DFT results

crystal, symmetry, method, result, experiment
Mn2MgI6, No. 12, r2SCAN+U+rVV10 shifted to the HSE06 gap, refractive index at 589 nm at 35° to the c axis 2.16; refractive index for 589 nm light polarised at an angle of 49° to the a-axis 2.23; real part of the refractive index for E ∥ b at 589 nm 2.23, -
xenotime erbium phosphate, -, r2SCAN shifted to the HSE06 gap, ordinary refractive index at 589 nm 1.72; n_c(589 nm) 1.79, "refractive index = 1.676 (at 589 nm, in the basal plane), refractive index = 1.852 (at 589 nm, along c)"
CaIn2CrF6, Pmmn, r2SCAN+U shifted to the HSE06 gap, "n (E ∥ a, λ = 589 nm) 1.86; real part of the refractive index for E ∥ b at 589 nm 1.83; n_c(589 nm) 1.83", -
CsSb2F7, No. 15, r2SCAN shifted to the HSE06 gap, refractive index at 589 nm at 41° to the c axis 1.59; real part of the refractive index for E ∥ b at 589 nm 1.63; refractive index for 589 nm light polarised at an angle of 48° to the a-axis 1.68, -